Calculated properties

| Formula | Space group | System | Functional | Remark | A_iso(⁵⁷Fe) [MHz] | ⁵⁷Fe dipolar hyperfine parameter A_dip (A∥ = A_iso + 2A_dip) [MHz] |
|---|---|---|---|---|---|---|
| wurtzite GaN | P63mc, no. 186 | Fe_Ga-Be_Ga complex, charge 0, spin 3, about C1 symmetry, nucleus: Fe with 4 N at 1.96 to 1.98 Å, part of the defect and with the most spin | DD-PBE0 on HSE06 geometries | transition-metal guests' couplings missed their lab check; a state with opposed spins is lower; not HSE06's ground state; the orbital term is left out, and may be large | -12.1 | -0.05 |
| cubic MgO | Fm-3m, no. 225 | point defect Fe_Mg, charge +2, spin 2, about D4h symmetry, nucleus: Fe with 6 O at 1.90 to 2.09 Å, part of the defect and with the most spin | PBEsol on HSE06 geometries | transition-metal guests' couplings missed their lab check; the orbital term is left out, and may be large | -13.5 | 3.77 |
| β-Ga2O3 | C2/m, no. 12 | Si_Ga-Fe_Ga complex, charge +1, spin 5/2, on the Ga site with 4 O at a mean 1.84 Å and the Ga site with 6 O at a mean 2.00 Å, about Cs symmetry, nucleus: Fe with 6 O at 1.95 to 2.12 Å, part of the defect and with the most spin | DD-PBE0 on HSE06 geometries | transition-metal guests' couplings missed their lab check; the orbital term is left out, and may be large | -21.1 | -0.07 |